Calculated properties

| Formula | Symmetry | Case | Theory | Remark | Result |
|---|---|---|---|---|---|
| the reaction MoF5(g) + 5/3 (CH3)2NNH2(g) → Mo(s) + 5/3 CH3NCH2(g) + 5/6 N2(g) + 5 HF(g) | - | - | ωB97M(2) with measured sublimation enthalpies | the same calculation in ωB97M-V missed its lab check | reaction enthalpy at 298 K -0.32 eV |
| monoclinic ordered Hf$_{0.5}$Zr$_{0.5}$O$_{2}$ | No. 7 | Mn substitutional on Hf, net spin 4 μB at charge -1 and 5 μB at charge -2 | r²SCAN | the host also self-traps holes; such values missed their lab check | free-to-bound emission linewidth at 0 K (hole capture in charge state -2) 0.52 eV |
| cubic InP | No. 216 | in tension along [110], other stresses relaxed | PBEsol | the same calculation in r2SCAN missed its lab check | ideal strength in tension (first peak of the true stress vs. strain curve) 10.3 GPa |
| Si_Al–C_N pair at the 180° (10$\bar{1}$0) domain wall in wurtzite AlN | - | the zigzag inversion boundary IDB*, charge 0, defect at (0.333, 0.667, 0) and (-0.333, 0.333, 0) of the non-polar parent's cell, one defect per 93 Å² of wall, wall moving held flat | LDA on r²SCAN+rVV10 geometries | not checked against measurements | overall migration barrier of the domain wall past the defect in the easier direction 3.289 eV; overall barrier to wall passage through the defect, higher-barrier direction 3.344 eV; barrier to domain-wall motion in the defect-free reference, same wall area 2.976 eV |
| the reaction MoOI4* → MoOI3* + I* on Si-terminated tetragonal MoSi2(112) | - | - | RPBE//rev-vdW-DF2 | this method puts whole depositions too far uphill; the surface itself rearranges | reaction energy E$_{rxn}$, non-interacting separate adsorbates -1.13 eV |
| Si–Ge bond cleavage in Si(GeH$_{3}$)F$_{2}$-GeH$_{3}$ (a cluster model of SiGe) by HF$_{2}$⁻ in aqueous solution | - | 3 further explicit waters, etchant at 1 mol/L, associative path | ωB97M-V/SMD//B3LYP-D4 | this method missed its lab check | electronic energy of the third intermediate relative to the separated reactants (with the bond broken and a new group on the center) -56.4 kJ/mol; relative electronic energy of the H-transfer transition state TS4 (separated reactants as zero) -55.7 kJ mol⁻¹; product complex (PC) electronic energy relative to infinitely separated reactants -178.4 kJ mol⁻¹ |
| wurtzite ZnO with Be on 16.7% of the cation sites | - | stress-free, one quasi-random Zn40Be8O48 cell, uniform polarization reversal through the layered hexagonal structure | PBEsol | the same calculation in r2SCAN+rVV10 missed its lab check; real films switch at far lower fields | intrinsic coercive field from max. dE/dP along the path, forward switching 23.7 MV/cm; theoretical intrinsic coercivity from the steepest slope of the polarization-reversal path, backward 24.0 MV/cm |
| cubic Rh | No. 225 | A-type step on the (111) surface, unreconstructed, one layer high, from the vicinal (557) surface with terraces 13.1 Å wide | RPBE on rescaled PBEsol geometries | the same calculation in r2SCAN+rVV10 missed its lab check | energy to form one repeat length of step edge 446 meV; ledge energy per unit length 163.8 meV/Å |